Relaxed structures from a DFT study of As on O's site in Ga2O3 (C2/m)

They can include metastable forms and reference structures, such as a clean host or a free molecule. Learned potentials proposed many of the starting structures, and made any amorphous part.

A periodic cell (AsGa68O101, charge +1), relaxed in HSE06:
170
Lattice="-3.3507 -4.5598 -11.2842 -1.3888 -12.1593 5.641 -10.8679 6.0797 -5.6454" pbc="T T T"
Ga -13.509 1.512 -15.266
O -13.034 -4.578 -13.503
O -13.069 -1.524 -13.496
O -13.031 1.526 -13.492
Ga -10.175 -3.092 -12.96
Ga -10.182 -0.113 -12.972
O -9.181 -4.593 -12.655
O -9.173 -1.593 -12.662
Ga -13.399 -6.088 -12.34
Ga -13.378 -3.058 -12.345
Ga -13.383 0.002 -12.329
O -11.512 -3.052 -11.659
O -11.513 -0.02 -11.657
O -11.511 -6.103 -11.636
O -5.381 -4.574 -11.649
O -13.571 -7.61 -10.923
O -7.437 -6.091 -10.924
O -13.565 -4.561 -10.943
O -7.435 -3.063 -10.917
O -13.569 -1.519 -10.935
Ga -11.685 -10.669 -10.27
Ga -11.688 -4.535 -10.264
Ga -11.708 -7.602 -10.23
Ga -5.543 -6.081 -10.235
Ga -5.539 -3.046 -10.237
Ga -11.687 -1.507 -10.248
Ga -11.698 1.523 -10.23
O -3.626 -6.086 -9.926
O -9.784 -4.552 -9.915
O -9.779 -1.526 -9.917
O -9.77 1.518 -9.938
Ga -8.784 -9.145 -9.65
O -9.808 -7.601 -9.714
Ga -8.785 -6.057 -9.654
Ga -8.779 -3.038 -9.62
Ga -8.785 -0.015 -9.637
O -12.054 -12.187 -9.1
O -12.089 -9.165 -9.115
O -5.878 -7.602 -9.064
O -12.091 -6.039 -9.111
O -5.87 -4.564 -9.09
O -12.051 -3.012 -9.096
O -5.886 -1.531 -9.083
O -12.031 0.02 -9.085
O -11.948 3.082 -9.085
O -8.194 -9.218 -7.909
O -8.197 -5.986 -7.91
O -8.321 0.021 -7.862
O -8.31 -12.189 -7.845
O -8.315 -3.015 -7.847
Ga -5.432 -13.68 -7.3
Ga -5.428 -10.659 -7.311
Ga -11.749 -9.361 -7.342
Ga -5.288 -7.605 -7.328
Ga -11.751 -5.842 -7.339
Ga -5.453 -4.559 -7.312
Ga -11.587 -2.93 -7.323
Ga -5.461 -1.519 -7.308
Ga -11.579 0.049 -7.309
Ga -11.56 3.064 -7.291
O -10.589 -10.763 -7.06
O -10.597 -4.437 -7.058
O -10.555 4.572 -7.061
O -4.431 -12.172 -7.024
O -4.406 -9.157 -7.023
O -4.41 -6.047 -7.025
O -4.472 -3.037 -7.017
O -10.574 -1.45 -7.024
O -10.575 1.549 -7.025
Ga -8.253 -7.603 -6.938
Ga -8.651 -13.706 -6.682
Ga -8.659 -10.687 -6.671
Ga -8.672 -4.518 -6.672
Ga -2.6 -3.052 -6.687
Ga -8.667 -1.495 -6.694
Ga -8.672 1.523 -6.692
As -10.517 -7.6 -6.55
O -6.764 -13.703 -6
O -6.736 -10.688 -5.999
O -13.013 -9.167 -5.974
O -6.658 -7.604 -6.023
O -13.018 -6.023 -5.973
O -6.752 -4.523 -5.996
O -6.785 -1.5 -6.001
O -6.79 1.537 -6.009
O -8.822 -12.205 -5.281
O -2.723 -4.573 -5.266
O -8.833 -3 -5.281
O -2.77 -1.514 -5.263
O -8.835 0.013 -5.289
O -8.832 3.04 -5.304
O -8.731 -9.303 -5.232
O -8.739 -5.899 -5.226
O -10.945 -7.599 -4.692
Ga -6.922 -12.177 -4.596
Ga -6.904 -9.168 -4.568
Ga -13.211 -7.592 -4.622
Ga -6.918 -6.04 -4.562
Ga -6.95 -3.031 -4.599
Ga -6.961 0 -4.595
Ga -6.947 3.025 -4.608
O -5.015 -15.209 -4.267
O -5.01 -12.17 -4.26
O -5.009 -9.128 -4.267
O -5.026 -6.088 -4.263
O -11.164 -4.553 -4.295
O -5.047 -3.04 -4.251
O -11.165 -1.513 -4.283
O -5.059 0.019 -4.256
O -11.153 1.522 -4.275
Ga -4.034 -13.69 -3.964
Ga -4.022 -10.651 -3.983
Ga -10.068 -9.208 -3.992
Ga -4.026 -7.604 -3.98
Ga -10.077 -5.988 -3.986
Ga -4.058 -4.559 -3.975
Ga -10.18 -3.024 -3.989
Ga -4.103 -1.508 -3.957
Ga -10.172 0 -3.985
Ga -10.155 3.035 -3.99
O -7.28 -7.605 -3.463
O -7.248 -10.673 -3.415
O -7.253 -4.53 -3.404
O -7.282 -1.521 -3.432
O -7.306 1.514 -3.441
O -3.601 -13.68 -2.18
O -3.576 -10.638 -2.199
O -9.733 -9.095 -2.225
O -3.58 -7.596 -2.203
O -9.73 -6.093 -2.221
O -3.582 -4.551 -2.206
O -9.71 -3.052 -2.215
O -3.576 -1.524 -2.206
O -3.563 1.499 -2.205
Ga -6.822 -7.596 -1.682
Ga -6.833 -1.54 -1.661
Ga -6.827 -10.635 -1.644
Ga -6.812 -4.554 -1.638
O -5.863 -12.162 -1.351
O -5.839 -9.113 -1.377
O -5.834 -6.081 -1.373
O -11.959 -4.559 -1.382
O -5.84 -3.039 -1.289
Ga -3.923 -6.077 -1.051
Ga -3.989 -12.144 -1.045
Ga -3.934 -9.109 -1.039
Ga -10.055 -7.597 -1.036
Ga -10.057 -4.555 -1.044
Ga -3.917 -3.039 -1.045
Ga -3.919 -0.008 -1.042
O -2.049 -9.095 -0.365
O -8.167 -7.597 -0.385
O -2.046 -6.06 -0.366
O -8.164 -4.56 -0.355
O -2.033 -3.033 -0.357
O -10.224 -6.093 0.336
O -4.123 -10.608 0.378
O -4.096 -7.585 0.367
O -4.092 -4.547 0.358
Ga -2.208 -7.597 1.046
Ga -2.227 -10.623 1.057
Ga -2.198 -4.564 1.05
O -6.436 -9.11 1.379
O -6.433 -6.089 1.368
Ga -5.453 -10.627 1.676
Ga -5.431 -7.603 1.67
O -2.469 -12.185 2.199
O -2.543 -9.119 2.21
O -2.524 -6.083 2.199
Ga -2.078 -12.153 3.993

A periodic cell (AsGa68O101, charge +2, net moment 1 μB), relaxed in HSE06:
170
Lattice="-3.3507 -4.5598 -11.2842 -1.3888 -12.1593 5.641 -10.8679 6.0797 -5.6454" pbc="T T T"
Ga -13.53 -1.507 -15.259
Ga -13.534 1.526 -15.258
O -13.075 -4.546 -13.503
O -13.083 -1.503 -13.491
O -13.063 1.529 -13.491
Ga -10.17 -3.048 -12.941
Ga -10.166 -0.009 -12.943
O -9.185 -4.585 -12.68
O -9.183 -1.531 -12.651
Ga -13.433 -6.064 -12.339
Ga -13.395 -3.028 -12.348
Ga -13.37 0.019 -12.324
O -11.527 -6.072 -11.666
O -5.369 -4.538 -11.685
O -11.531 -3.027 -11.663
O -11.506 -0.005 -11.646
O -7.396 -6.069 -11.157
O -13.598 -7.595 -10.93
O -13.59 -4.559 -10.942
O -7.443 -3.057 -10.932
O -13.574 -1.523 -10.933
Ga -5.517 -5.986 -10.355
Ga -11.739 -4.549 -10.253
Ga -5.571 -2.997 -10.256
Ga -11.668 -1.531 -10.252
Ga -11.693 -10.65 -10.228
Ga -11.758 -7.627 -10.244
Ga -8.964 -6.094 -10.183
Ga -11.674 1.518 -10.238
O -9.853 -7.674 -10.041
O -9.832 -4.523 -9.999
O -3.687 -6.08 -9.862
O -9.76 -1.541 -9.894
O -9.775 1.503 -9.898
Ga -8.792 -9.127 -9.604
Ga -8.768 -3.064 -9.611
Ga -8.779 -0.015 -9.627
O -12.031 -12.162 -9.067
O -12.043 -9.136 -9.072
O -12.023 -6.085 -9.097
O -5.904 -4.537 -9.088
O -12.036 -3.043 -9.08
O -5.918 -1.505 -9.079
O -12.028 -0.015 -9.098
O -11.999 3.038 -9.071
O -6.23 -7.207 -8.764
As -7.724 -6.297 -8.24
O -8.306 -12.187 -7.856
O -8.336 -9.154 -7.818
O -8.332 -3.065 -7.818
O -8.331 0.016 -7.849
Ga -5.45 -13.669 -7.307
Ga -5.473 -10.626 -7.326
Ga -11.557 -9.135 -7.309
Ga -11.561 -6.095 -7.328
Ga -5.417 -4.514 -7.292
Ga -11.543 -3.067 -7.319
Ga -5.442 -1.496 -7.312
Ga -11.541 -0.03 -7.346
Ga -11.552 3.035 -7.298
O -4.454 -9.112 -7.059
O -10.544 -7.604 -7.052
Ga -5.362 -7.565 -7.084
O -10.5 -4.6 -7.078
O -4.472 -12.139 -7.038
O -10.566 -10.649 -7.004
O -4.423 -6.023 -6.953
O -4.439 -3.007 -7.016
O -10.563 -1.544 -7.016
O -10.6 1.503 -6.983
O -10.591 4.559 -6.986
Ga -8.671 -13.697 -6.693
Ga -8.659 -10.699 -6.687
Ga -2.516 -3.026 -6.701
Ga -8.657 -1.48 -6.698
Ga -8.676 1.525 -6.672
Ga -8.718 -7.742 -6.484
Ga -8.698 -4.412 -6.465
O -6.786 -13.681 -6.008
O -6.784 -10.634 -5.998
O -12.886 -9.118 -6.006
O -12.882 -6.077 -6.027
O -6.772 -4.528 -5.97
O -12.884 -3.058 -6.021
O -6.786 -1.51 -6.013
O -6.786 1.526 -5.996
O -6.747 -7.631 -5.861
O -8.83 -12.164 -5.284
O -8.831 -6.063 -5.286
O -2.68 -4.544 -5.275
O -2.672 -1.515 -5.316
O -8.854 0.025 -5.281
O -8.849 3.039 -5.262
O -8.837 -9.15 -5.207
O -8.841 -2.987 -5.219
Ga -6.946 -12.15 -4.595
Ga -13.058 -7.607 -4.609
Ga -6.906 -3.018 -4.571
Ga -6.945 0.026 -4.61
Ga -6.951 3.042 -4.575
Ga -6.922 -9.132 -4.512
Ga -6.925 -6.084 -4.513
O -5.055 -15.204 -4.27
O -5.043 -12.162 -4.278
O -5.013 -9.12 -4.264
O -11.142 -7.602 -4.296
O -11.138 -4.544 -4.311
O -5.013 -3.042 -4.273
O -11.183 -1.491 -4.278
O -5.032 0.003 -4.285
O -5.016 -6.085 -4.237
O -11.232 1.556 -4.226
Ga -4.027 -1.511 -4.052
Ga -4.068 -13.684 -3.983
Ga -4.049 -10.651 -3.982
Ga -4.014 -7.607 -3.965
Ga -10.19 -6.073 -3.965
Ga -4.021 -4.562 -3.989
Ga -10.195 0.028 -3.985
Ga -10.206 -9.136 -3.93
Ga -10.212 -3.005 -3.942
O -7.306 -1.501 -3.476
O -7.282 -10.647 -3.413
O -7.31 -7.594 -3.378
O -7.283 -4.544 -3.419
O -7.286 1.52 -3.429
O -3.498 -1.529 -2.308
O -3.568 -13.678 -2.226
O -3.571 -10.645 -2.218
O -9.739 -9.117 -2.173
O -3.579 -7.61 -2.196
O -9.742 -6.082 -2.2
O -3.57 -4.568 -2.202
O -9.721 -3.024 -2.193
O -3.573 1.529 -2.242
Ga -6.882 -1.508 -1.722
Ga -6.821 -10.636 -1.638
Ga -6.828 -7.595 -1.613
Ga -6.84 -4.541 -1.634
O -5.827 -12.153 -1.372
O -5.831 -9.115 -1.367
O -5.844 -6.061 -1.352
O -11.965 -4.542 -1.387
O -5.843 -3.005 -1.401
Ga -3.893 -0.001 -1.172
Ga -3.908 -12.162 -1.07
Ga -3.917 -9.137 -1.056
Ga -3.951 -6.104 -1.067
Ga -3.909 -3.026 -1.145
Ga -10.063 -7.593 -1.023
Ga -10.068 -4.559 -1.049
O -2.039 -6.113 -0.415
O -8.205 -4.581 -0.373
O -8.181 -7.599 -0.339
O -2.015 -3.05 -0.282
O -4.078 -10.641 0.345
O -4.085 -7.599 0.358
O -10.242 -6.089 0.37
O -4.07 -4.518 0.393
Ga -2.183 -4.69 0.874
Ga -2.193 -10.646 1.024
Ga -2.218 -7.633 1.046
O -6.424 -9.116 1.362
O -6.421 -6.085 1.379
Ga -5.432 -10.632 1.623
Ga -5.431 -7.604 1.659
O -2.507 -12.16 2.18
O -2.536 -9.133 2.196
O -2.561 -6.058 2.172
Ga -2.054 -12.149 3.948

A periodic cell (AsGa68O101, charge +5), relaxed in HSE06:
170
Lattice="-3.3507 -4.5598 -11.2842 -1.3888 -12.1593 5.641 -10.8679 6.0797 -5.6454" pbc="T T T"
Ga -13.385 -1.571 -15.185
Ga -13.383 1.581 -15.186
O -13.082 -4.546 -13.497
O -12.988 -1.527 -13.436
O -12.99 1.545 -13.434
Ga -10.182 -3.014 -12.954
Ga -10.151 0.021 -12.96
O -9.167 -1.509 -12.663
O -9.189 -4.541 -12.627
Ga -13.443 -6.066 -12.357
Ga -13.404 -3.041 -12.327
Ga -13.344 0 -12.305
O -5.373 -4.528 -11.702
O -11.516 -3.037 -11.659
O -11.556 -6.093 -11.644
O -11.473 -0.001 -11.64
O -13.618 -7.604 -10.909
O -13.589 -4.579 -10.921
O -7.409 -3.187 -10.892
O -13.549 -1.531 -10.925
Ga -11.647 -10.652 -10.25
Ga -11.752 -7.682 -10.345
Ga -11.728 -4.489 -10.335
Ga -5.56 -2.973 -10.289
Ga -11.649 1.482 -10.29
Ga -11.657 -1.526 -10.23
O -9.828 -7.606 -9.974
O -9.806 -4.573 -9.962
O -9.741 -1.558 -9.911
O -9.767 1.503 -9.899
O -3.502 -6.074 -9.705
Ga -8.779 -9.065 -9.619
Ga -8.787 -3.09 -9.602
Ga -8.778 -0.024 -9.617
As -7.023 -6.072 -9.383
O -12.02 -12.148 -9.09
O -12.06 -9.134 -9.111
O -12.033 -3.052 -9.093
O -5.935 -1.549 -9.081
O -12.006 -0.012 -9.088
O -12.045 3.018 -9.148
O -11.823 -6.087 -9.049
Ga -9.866 -6.093 -8.976
O -6.021 -7.437 -8.913
O -6.035 -4.696 -8.907
O -8.223 -6.082 -8.01
O -8.293 -12.106 -7.882
O -8.333 -9.06 -7.835
O -8.333 -3.08 -7.816
O -8.308 -0.012 -7.842
Ga -11.492 2.898 -7.467
Ga -11.551 -9.098 -7.356
Ga -5.47 -13.617 -7.316
Ga -5.477 -10.605 -7.308
Ga -11.549 -3.087 -7.337
Ga -5.489 -1.529 -7.296
Ga -11.558 -0.076 -7.321
O -10.526 -7.507 -7.16
Ga -11.735 -6.085 -7.178
Ga -5.371 -7.577 -7.137
O -10.522 -4.668 -7.149
Ga -5.372 -4.554 -7.139
O -4.484 -12.117 -7.019
O -10.563 -10.604 -7.03
O -4.442 -9.11 -7.037
O -4.386 -6.066 -6.954
O -4.443 -3.022 -7.018
O -10.567 -1.578 -7.007
O -10.572 1.443 -6.981
O -10.808 4.556 -6.862
Ga -8.665 -13.589 -6.746
Ga -8.661 -10.621 -6.706
Ga -2.521 -3.019 -6.671
Ga -8.662 -1.508 -6.679
Ga -8.65 1.496 -6.675
Ga -8.659 -7.674 -6.55
Ga -8.661 -4.461 -6.53
O -6.813 -13.684 -6.016
O -6.804 -10.604 -5.998
O -12.869 -9.07 -6.036
O -6.791 -7.565 -5.961
O -13.008 -6.087 -5.961
O -12.889 -3.086 -6.037
O -6.793 -1.542 -5.965
O -6.785 1.532 -5.993
O -6.783 -4.575 -5.947
O -8.837 -12.163 -5.298
O -8.849 -9.106 -5.251
O -8.851 -6.075 -5.339
O -2.671 -4.556 -5.29
O -2.738 -1.537 -5.257
O -8.842 0.007 -5.262
O -8.822 3.056 -5.284
O -8.848 -3.033 -5.229
Ga -6.985 -12.14 -4.579
Ga -13.101 -7.618 -4.642
Ga -6.954 0 -4.563
Ga -6.919 3.045 -4.596
Ga -6.945 -9.129 -4.543
Ga -6.924 -6.083 -4.537
Ga -6.939 -3.019 -4.518
O -5.086 -12.174 -4.276
O -5.04 -9.125 -4.286
O -11.186 -7.596 -4.315
O -5.018 -6.105 -4.259
O -11.18 -4.562 -4.335
O -11.194 -1.496 -4.277
O -5.08 -15.262 -4.231
O -5.013 -3.063 -4.201
O -5.026 0.004 -4.205
O -11.192 1.584 -4.236
Ga -4.11 -13.692 -3.973
Ga -4.081 -10.661 -3.992
Ga -10.205 -9.123 -3.977
Ga -4.015 -7.629 -3.991
Ga -10.197 -6.078 -4.012
Ga -4.012 -4.595 -4.016
Ga -10.23 -3.024 -3.966
Ga -10.202 0.017 -3.982
Ga -4.055 -1.523 -3.933
O -7.335 -10.636 -3.422
O -7.32 -7.594 -3.413
O -7.31 -4.57 -3.414
O -7.267 -1.511 -3.39
O -7.289 1.537 -3.437
O -3.552 1.602 -2.255
O -3.594 -13.668 -2.21
O -3.572 -10.696 -2.231
O -9.861 -9.094 -2.18
O -3.546 -7.656 -2.228
O -9.872 -6.107 -2.212
O -3.528 -4.641 -2.239
O -9.759 -3.037 -2.203
O -3.64 -1.52 -2.059
Ga -6.848 -10.635 -1.656
Ga -6.791 -7.604 -1.655
Ga -6.82 -4.575 -1.654
Ga -6.825 -1.514 -1.611
O -5.894 -12.171 -1.366
O -5.824 -9.134 -1.397
O -5.802 -6.077 -1.372
O -11.995 -4.497 -1.362
O -5.832 -3.049 -1.344
Ga -3.955 -3.191 -1.175
Ga -3.966 0.155 -1.179
Ga -4.02 -12.169 -1.053
Ga -3.913 -9.166 -1.089
Ga -3.904 -6.174 -1.101
Ga -10.083 -4.557 -1.069
Ga -10.012 -7.597 -1.007
O -8.151 -7.584 -0.376
O -2.044 -6.08 -0.377
O -8.198 -4.587 -0.406
O -2.005 -3.083 -0.425
Ga -1.285 -1.524 0.222
O -4.117 -10.628 0.326
O -4.07 -7.59 0.334
O -10.225 -6.084 0.338
O -4.045 -4.406 0.39
Ga -2.244 -10.6 1.02
Ga -2.219 -7.596 1.046
Ga -2.186 -4.623 0.983
O -6.389 -6.034 1.348
O -6.414 -9.076 1.356
Ga -5.452 -10.603 1.607
Ga -5.413 -7.561 1.629
O -2.603 -12.156 2.144
O -2.562 -9.107 2.193
O -2.574 -6.037 2.192
Ga -2.045 -12.041 3.818

A periodic cell (AsGa68O101, charge -1), relaxed in HSE06:
170
Lattice="-3.3507 -4.5598 -11.2842 -1.3888 -12.1593 5.641 -10.8679 6.0797 -5.6454" pbc="T T T"
Ga -13.532 1.526 -15.264
O -13.074 -4.554 -13.494
O -13.072 -1.518 -13.503
O -13.062 1.516 -13.496
Ga -10.189 -3.056 -12.95
Ga -10.192 -0.019 -12.94
O -9.201 -1.537 -12.657
Ga -13.405 -6.074 -12.343
Ga -13.443 -3.023 -12.347
Ga -13.43 -0.002 -12.34
O -11.515 -6.075 -11.673
O -5.365 -4.543 -11.698
O -11.546 -3.028 -11.672
O -11.537 -0.006 -11.651
O -7.403 -6.074 -11.094
O -13.559 -7.586 -10.93
O -13.571 -4.563 -10.932
O -7.436 -3.042 -10.929
O -13.581 -1.522 -10.922
Ga -5.519 -6.079 -10.28
Ga -11.704 -4.545 -10.262
Ga -5.515 -3.014 -10.276
Ga -11.693 -1.517 -10.254
Ga -11.698 1.519 -10.253
Ga -11.684 -10.644 -10.224
Ga -11.7 -7.611 -10.243
O -9.807 -7.641 -10.009
O -3.606 -6.08 -9.968
O -9.809 -4.518 -10.026
Ga -8.838 -6.079 -9.895
O -9.781 -1.521 -9.924
O -9.785 1.517 -9.914
Ga -8.768 -9.113 -9.602
Ga -8.778 -3.043 -9.62
Ga -8.798 -0.003 -9.626
O -5.72 -7.643 -9.153
O -5.727 -4.513 -9.158
O -12.032 -12.168 -9.07
O -12.041 -9.126 -9.076
O -12.008 -6.075 -9.093
O -12.04 -3.03 -9.09
O -5.872 -1.507 -9.092
O -12.035 0.003 -9.09
O -12.026 3.042 -9.104
As -7.736 -6.085 -7.925
O -8.323 0.042 -7.86
O -8.33 -12.204 -7.841
O -8.331 -9.232 -7.829
O -8.335 -2.932 -7.849
Ga -5.43 -13.672 -7.307
Ga -5.442 -10.622 -7.294
Ga -11.587 -9.145 -7.305
Ga -5.522 -7.551 -7.301
Ga -11.548 -6.08 -7.315
Ga -5.519 -4.606 -7.308
Ga -11.585 -3.014 -7.316
Ga -5.435 -1.537 -7.312
Ga -11.573 0.016 -7.318
Ga -11.551 3.05 -7.338
O -4.448 -12.15 -7.014
O -10.595 -10.663 -7.002
O -4.48 -9.091 -7.015
O -10.609 -7.626 -7.006
O -4.444 -6.078 -6.994
O -10.609 -4.533 -7.011
O -4.473 -3.068 -7.029
O -10.59 -1.499 -7.017
O -10.572 1.528 -7.044
O -10.563 4.564 -7.045
Ga -8.678 -13.707 -6.678
Ga -8.67 -10.702 -6.676
Ga -2.568 -3.054 -6.702
Ga -8.662 -1.46 -6.696
Ga -8.666 1.541 -6.689
Ga -8.705 -7.718 -6.586
Ga -8.704 -4.444 -6.603
O -6.771 -13.68 -6.012
O -6.774 -10.677 -5.986
O -12.924 -9.134 -6.013
O -12.895 -6.083 -6.017
O -6.77 -1.486 -6.009
O -6.773 1.528 -6.006
O -6.69 -7.699 -5.823
O -6.689 -4.468 -5.833
O -8.837 -12.174 -5.275
O -2.713 -4.557 -5.282
O -8.842 -3.015 -5.266
O -2.692 -1.514 -5.315
O -8.824 0.004 -5.294
O -8.829 3.035 -5.28
O -8.843 -9.154 -5.25
O -8.824 -6.088 -5.151
Ga -6.927 -12.152 -4.596
Ga -13.066 -7.604 -4.623
Ga -6.91 -3.041 -4.555
Ga -6.928 0.004 -4.619
Ga -6.947 3.039 -4.586
Ga -6.905 -9.121 -4.536
Ga -6.958 -6.081 -4.524
O -4.987 -15.175 -4.314
O -5.012 -12.156 -4.263
O -11.167 -7.607 -4.265
O -11.163 -4.568 -4.262
O -11.156 -1.53 -4.27
O -5.022 0.017 -4.29
O -11.121 1.488 -4.32
O -4.996 -9.142 -4.199
O -5.034 -6.082 -4.209
O -5.003 -3.011 -4.231
Ga -4.022 -13.67 -3.98
Ga -4.012 -10.651 -3.961
Ga -10.189 -9.126 -3.962
Ga -4.042 -7.599 -3.966
Ga -4.053 -4.556 -3.987
Ga -10.18 -3.051 -3.969
Ga -4.02 -1.495 -4.021
Ga -10.155 -0.019 -3.988
Ga -10.189 3.027 -3.987
Ga -10.183 -6.089 -3.93
O -7.295 -1.508 -3.455
O -7.274 -10.645 -3.422
O -7.29 -7.615 -3.357
O -7.291 -4.543 -3.365
O -7.286 1.512 -3.445
O -3.516 -1.506 -2.279
O -3.574 -13.688 -2.21
O -3.553 -10.648 -2.19
O -9.713 -9.107 -2.198
O -3.577 -7.597 -2.186
O -9.727 -6.082 -2.166
O -3.575 -4.569 -2.212
O -9.715 -3.039 -2.202
O -3.577 1.526 -2.223
Ga -6.813 -10.65 -1.651
Ga -6.828 -1.519 -1.69
Ga -6.81 -7.603 -1.609
Ga -6.808 -4.551 -1.613
O -5.825 -12.171 -1.38
O -11.954 -4.55 -1.395
O -5.814 -3.021 -1.391
O -5.823 -0.006 -1.421
O -5.825 -9.132 -1.341
O -5.83 -6.078 -1.325
Ga -3.913 -12.168 -1.054
Ga -3.883 -3.025 -1.113
Ga -3.888 -0.008 -1.109
Ga -3.919 -9.119 -1.04
Ga -10.054 -7.597 -1.021
Ga -3.925 -6.071 -1.031
Ga -10.051 -4.559 -1.036
O -2.04 -9.109 -0.354
O -2.035 -6.08 -0.364
O -8.178 -4.57 -0.353
O -2.018 -3.044 -0.413
O -8.165 -7.604 -0.333
O -4.082 -10.639 0.361
O -4.089 -7.599 0.38
O -10.215 -6.08 0.375
O -4.08 -4.555 0.371
Ga -2.197 -10.642 1.037
Ga -2.173 -4.587 1.018
Ga -2.203 -7.606 1.059
O -6.424 -9.112 1.375
O -6.424 -6.076 1.387
Ga -5.428 -10.623 1.648
Ga -5.435 -7.592 1.672
O -2.535 -12.162 2.182
O -2.54 -9.127 2.206
O -2.528 -6.092 2.207
Ga -2.064 -12.154 3.951

A periodic cell (AsGa68O101, charge +4, net moment 1 μB), relaxed in HSE06:
170
Lattice="-3.3507 -4.5598 -11.2842 -1.3888 -12.1593 5.641 -10.8679 6.0797 -5.6454" pbc="T T T"
Ga -13.426 -1.558 -15.207
Ga -13.421 1.562 -15.206
O -13.078 -4.543 -13.498
O -13.011 -1.524 -13.456
O -13.017 1.533 -13.452
Ga -10.172 -3.024 -12.952
Ga -10.158 0.012 -12.954
O -9.168 -1.512 -12.66
O -9.163 -4.545 -12.638
Ga -13.424 -6.064 -12.356
Ga -13.404 -3.037 -12.334
Ga -13.365 -0.004 -12.316
O -5.349 -4.449 -11.782
O -11.515 -3.035 -11.665
O -11.534 -6.086 -11.649
O -11.488 -0.006 -11.644
O -13.595 -7.588 -10.9
O -13.574 -4.583 -10.917
O -7.399 -3.171 -10.91
O -13.557 -1.532 -10.931
Ga -11.729 -7.67 -10.318
Ga -11.711 -4.49 -10.321
Ga -5.551 -2.962 -10.304
Ga -11.661 1.486 -10.295
Ga -11.653 -10.647 -10.237
Ga -11.657 -1.524 -10.234
O -9.807 -7.623 -9.983
O -9.791 -4.536 -9.981
O -9.738 -1.55 -9.915
O -9.772 1.509 -9.897
O -3.538 -6.076 -9.771
Ga -8.755 -9.072 -9.613
As -6.839 -6.08 -9.582
Ga -8.758 -3.071 -9.602
Ga -8.779 -0.015 -9.616
O -12.055 3.016 -9.153
O -12.021 -12.15 -9.083
O -12.055 -9.13 -9.101
O -11.728 -6.081 -9.05
O -12.034 -3.043 -9.093
O -5.929 -1.539 -9.091
O -12.009 -0.01 -9.093
Ga -9.721 -6.079 -9.049
O -6.04 -7.508 -8.902
O -6.05 -4.641 -8.907
O -8.303 -12.095 -7.88
O -8.337 -9.065 -7.83
O -8.373 -6.072 -7.794
O -8.33 -3.071 -7.817
O -8.298 -0.018 -7.843
Ga -11.455 2.912 -7.482
Ga -5.459 -13.616 -7.321
Ga -5.474 -10.609 -7.311
Ga -11.568 -9.113 -7.338
Ga -11.564 -3.066 -7.327
Ga -5.488 -1.529 -7.305
Ga -11.558 -0.061 -7.326
Ga -11.673 -6.083 -7.179
O -10.577 -7.564 -7.06
Ga -5.402 -7.585 -7.131
O -10.569 -4.609 -7.06
Ga -5.404 -4.557 -7.142
O -4.471 -12.116 -7.02
O -10.574 -10.618 -7.022
O -4.446 -9.11 -7.032
O -4.41 -6.071 -6.977
O -4.454 -3.029 -7.022
O -10.57 -1.561 -7.009
O -10.551 1.441 -6.995
O -10.813 4.56 -6.853
Ga -8.665 -13.578 -6.748
Ga -8.67 -10.603 -6.702
Ga -2.536 -3.03 -6.682
Ga -8.664 -1.525 -6.679
Ga -8.642 1.49 -6.681
Ga -8.673 -7.621 -6.581
Ga -8.668 -4.517 -6.57
O -6.807 -13.663 -6.025
O -6.802 -10.608 -6.001
O -12.898 -9.098 -6.031
O -12.993 -6.09 -5.984
O -6.788 -1.537 -5.969
O -6.782 1.53 -5.996
O -6.798 -7.577 -5.936
O -6.785 -4.57 -5.924
O -8.839 -12.158 -5.298
O -8.85 -9.1 -5.257
O -2.691 -4.57 -5.3
O -2.739 -1.536 -5.27
O -8.836 0.002 -5.262
O -8.825 3.05 -5.278
O -8.851 -6.075 -5.239
O -8.843 -3.044 -5.24
Ga -13.103 -7.618 -4.652
Ga -6.98 -12.132 -4.59
Ga -6.956 -9.118 -4.552
Ga -6.95 -0.007 -4.569
Ga -6.929 3.045 -4.592
Ga -6.957 -6.086 -4.514
Ga -6.948 -3.032 -4.529
O -5.078 -12.174 -4.28
O -5.044 -9.131 -4.286
O -11.207 -7.6 -4.265
O -5.037 -6.116 -4.267
O -11.196 -4.561 -4.29
O -11.188 -1.506 -4.274
O -5.077 -15.25 -4.244
O -5.014 -3.059 -4.206
O -5.022 0.003 -4.215
O -11.192 1.567 -4.247
Ga -4.1 -13.691 -3.981
Ga -4.077 -10.66 -3.999
Ga -10.198 -9.117 -3.981
Ga -4.027 -7.631 -3.996
Ga -10.212 -6.081 -3.98
Ga -4.036 -4.605 -4.033
Ga -10.215 -3.033 -3.972
Ga -10.197 0.009 -3.985
Ga -4.05 -1.524 -3.945
O -7.332 -10.634 -3.427
O -7.319 -7.606 -3.39
O -7.296 -4.561 -3.388
O -7.258 -1.516 -3.394
O -7.276 1.53 -3.436
O -3.547 -4.668 -2.262
O -3.564 1.63 -2.28
O -3.596 -13.678 -2.217
O -3.569 -10.693 -2.239
O -9.859 -9.094 -2.178
O -3.553 -7.661 -2.233
O -9.876 -6.107 -2.184
O -9.738 -3.032 -2.205
O -3.621 -1.519 -2.076
Ga -6.845 -10.64 -1.663
Ga -6.798 -7.609 -1.637
Ga -6.803 -4.568 -1.634
Ga -6.804 -1.517 -1.618
O -5.885 -12.173 -1.375
O -5.825 -9.139 -1.39
O -5.804 -6.085 -1.359
O -11.968 -4.482 -1.363
O -5.803 -3.045 -1.342
Ga -3.918 -3.204 -1.203
Ga -3.931 0.173 -1.211
Ga -4.001 -12.173 -1.064
Ga -3.917 -9.168 -1.09
Ga -3.906 -6.181 -1.1
Ga -10.063 -4.546 -1.059
Ga -10.032 -7.6 -0.992
O -1.984 -3.152 -0.499
O -2.038 -9.148 -0.382
O -8.159 -7.585 -0.364
O -2.044 -6.093 -0.383
O -8.188 -4.579 -0.392
Ga -1.432 -1.519 0.21
O -4.115 -10.632 0.316
O -4.078 -7.589 0.336
O -10.221 -6.079 0.353
O -4.036 -4.417 0.379
Ga -2.242 -10.605 1.013
Ga -2.217 -7.606 1.042
Ga -2.183 -4.631 0.979
O -6.421 -9.07 1.346
O -6.39 -6.029 1.351
Ga -5.458 -10.597 1.588
Ga -5.419 -7.557 1.632
O -2.601 -12.154 2.137
O -2.57 -9.11 2.194
O -2.57 -6.05 2.189
Ga -1.999 -12.039 3.803
